{"formula": "Sr6GaN5", "sg": "No. 193", "xc": "hybrid DFT (HSE06)", "calculated HOMO-LUMO energy gap ΔEHL [eV]": 1.169}
{"formula": "SiC (carborundum)", "sg": "No. 139", "case": "B atom occupying a C lattice site, +2% biaxial strain in the (001) plane, 1/16 doping", "xc": "GFN1-xTB (tight binding)", "average DOS within approximately ±0.4 eV of the Fermi level [states/eV per atom]": 0.128}
{"formula": "Bi2Br3I3", "sg": "Cm", "xc": "MACE-MPA-0+D3(BJ) (machine-learned potential)", "lowest ω_opt(Γ) (< 0 if imaginary) [1/cm]": 32.32}
{"formula": "tetragonal BaFe2As2", "sg": "I4/mmm", "case": "(101) surface, 11.2 Å film", "xc": "DFT (PBEsol)", "remark": "doubtful: a missing or small moment may come from starting with too little spin, or none", "surface energy per unit area [J m⁻²]": 1.4}
{"formula": "Ti2Pt2SiGe", "sg": "No. 115", "xc": "r2SCANh", "remark": "doubtful: it includes the strain energy of another functional's geometry", "formation energy referenced to the F-43m phases of TiPtGe and TiPtSi [meV atom⁻¹]": -0.949}
{"formula": "NaLi2N3O6", "sg": "No. 44", "xc": "r2SCAN0", "remark": "doubtful: it includes the strain energy of another functional's geometry", "formation energy referenced to the Imm2 phases of NaNO2 and LiNO2 [meV atom⁻¹]": 11.48}
{"formula": "ZnCd7S4Se3Te", "sg": "No. 6", "xc": "DFT (PBEsol)", "remark": "doubtful: it includes the strain energy of another functional's geometry", "ΔHf [eV per atom]": -0.6}
{"formula": "HfSnSe2Te2", "sg": "No. 6", "case": "ultrathin sheet, 2 layers thick", "xc": "PBE+D3(BJ)", "remark": "doubtful", "average DOS within approximately ±0.2 eV of the Fermi level [states/eV per atom]": 0.253}
{"formula": "InGaNSb", "sg": "No. 160", "xc": "DFT (PBEsol)", "ΔHf [eV per atom]": 0.1}
{"formula": "Na2FeCdAs2", "sg": "No. 115", "case": "(001) surface plane, 21.6 Å slab", "xc": "DFT (PBEsol)", "total magnetic moment per atom [μB per atom]": 0.6}
{"formula": "Bi2InSbTe6", "sg": "No. 8", "xc": "r2SCAN+rVV10", "average DOS within approximately ±0.4 eV of the Fermi level [states/eV per atom]": 0.123}
{"formula": "wurtzite silver monobromide", "case": "(11-20) surface plane, 13.1 Å slab", "xc": "DFT (PBEsol)", "calculated band gap [eV]": 1.5, "measured": "bulk AgBr (phase not stated): band gap 2.7 eV (single crystal, 4.2 K, indirect)"}